Simulation summary

r2SCAN+rVV10 run on BaAu2Bi2 [P21/m] finished: mean interband ε2 from 800 to 2500 nm = 24